GdCuAl4Ge2 (R-3m) by GGA-PBEsol => polycrystalline shear wave velocity 3.266 km s⁻¹, θ_D^el 406.2 K
MgAu2CoC (No. 123), in the unit cell of MgRh2CoC by r²SCAN => polycrystalline shear wave velocity 2.220 km s⁻¹, θ_D^el 323.4 K
LiAgHgSnS3Te (No. 8) by PET-OMat-S (machine-learned potential) => polycrystalline shear wave velocity 1.559 km s⁻¹, θ_D^el 173.8 K
Al2In4SbPAs4 (No. 8) by GGA-PBEsol => polycrystalline shear wave velocity 2.440 km s⁻¹, θ_D^el 270.9 K
TaCu (No. 11) by GGA-PBEsol (remark: doubtful: it relaxed to a cell whose proportions differ from the given one's by over 8%) => polycrystalline shear wave velocity 2.054 km s⁻¹, θ_D^el 282.1 K
MgCd2SSe2 (No. 8) by GGA-PBEsol => polycrystalline shear wave velocity 1.854 km s⁻¹, θ_D^el 209.3 K
WC (P63/mmc) by r²SCAN => polycrystalline shear wave velocity 4.047 km s⁻¹, θ_D^el 609.2 K [expt.: WC (P-6m2): transverse speed of sound 4.18 km/s (ultrasonic), Debye temperature 493 K (calorimetric)]
HfZrFe4 (P-3m1), on the lattice of HfTiFe4 by r²SCAN => polycrystalline shear wave velocity 3.150 km s⁻¹, θ_D^el 434.0 K
CsMg3CdAs3 (Pmm2) by GGA-PBEsol => polycrystalline shear wave velocity 2.101 km s⁻¹, θ_D^el 232.6 K
TaNi3AlGa (No. 51) by MACE-MPA-0 (machine-learned potential) => polycrystalline shear wave velocity 2.619 km s⁻¹, θ_D^el 373.2 K
HfSnGe2O8 (C2/m) by r²SCAN => polycrystalline shear wave velocity 4.075 km s⁻¹, θ_D^el 611.4 K
FeGa5 (No. 140) by r²SCAN => polycrystalline shear wave velocity 2.514 km s⁻¹, θ_D^el 331.0 K